crystal & symmetry & method & remark & E$_{mix}$ (ref. InGaSSe and InAlSSe, both Pm) [meV atom⁻¹] \\
\hline
Al1 Ga1 In2 S2 Se2 & Pm & r2SCANh & doubtful: it includes the strain energy of another functional's geometry & 3.311 \\